Calculated properties

formula  space group  theory  absorption cross section per unit volume of a small sphere in water from 400 to 700 nm [μm²/μm³]  absorption cross section per unit volume of a small sphere in water from 700 to 1350 nm [μm²/μm³]
La7Bi3N2  I4/mmm, No. 139  r2SCAN+rVV10  14  13
BaPd4Al8  I4/mmm, No. 139  r2SCAN  15  5.0
BaCa2Si2  P21/m  r2SCAN  13  3.4
TaW2  I4/mmm, No. 139  r2SCAN  12  4.4
BaPd2GeSb  P4/nmm, No. 129  r2SCAN  33  6.3
Ti3MoGa2C2  P3m1, No. 156  r2SCAN  12  4.5
ordered CaIn0.5Al0.5  Fm-3m, No. 225  r2SCAN  20  7.1
Y6C2OS3  C2/m, No. 12  r2SCAN  14  23
MnNi9Si2  P4/mmm, No. 123  r2SCAN  15  3.5
ScCoCuGa  F-43m, No. 216  r2SCAN  17  6.6
Ba2Pd6InSb  R-3m, No. 166  r2SCAN  23  5.7
PtZnSi  Pnma, No. 62  r2SCAN  17  4.4
TaW2Mo  Immm  r2SCAN  11  4.3
Sr4Ga2Si5  P2/m, No. 10  r2SCAN  15  7.8
Ti3IrN  Imma  r2SCAN  12  4.5
Ta6Nb5Rh  Immm, No. 71  r2SCAN  14  3.8